Computed values

## Si_S in free-standing monolayer 1T-ZrS₂
HSE06 results
remark: depends on the cell's size; a lower bound, as the guest's own compounds aren't counted; not checked against measurements
neutral-state formation energy, Zr-rich, relative to Si in the cubic diamond structure (Fd-3m): 2.12 eV
neutral-state formation energy, S-rich, relative to Si in the cubic diamond structure (Fd-3m): 4.77 eV

## non-crystalline In–Ga–Zn oxide with [In]:[Ga]:[Zn] = 2:1:3, O atom (bonded to 2 In and 1 Zn at 1.93 to 2.07 Å), defect-free, melt-quenched sample 5
HSE06 on r²SCAN geometries results
remark: such values missed their lab check; a learned potential made the glass
¹⁷O QCC (C_Q): 5.57 MHz

## YCl₃ + SiF₂ → Y(SiClF₂)Cl₂ (insertion, gas phase)
CCSD(T)//ωB97X-D3(BJ) results
remark: the same calculation in ωB97M-V missed its lab check on transition metals' reaction enthalpies; the bond is only partly broken in the product
298 K reaction enthalpy: -71.4 kJ mol⁻¹

## amorphous In-Ga-Zn oxide (In:Ga:Zn = 1:1:2), Zn atom (bonded to 5 O at 2.03 to 2.43 Å), defect-free, quenched sample 8
HSE06 on r²SCAN geometries results
remark: such values missed their lab check; a learned potential made the glass
⁶⁷Zn NQCC (C_Q): 29.1 MHz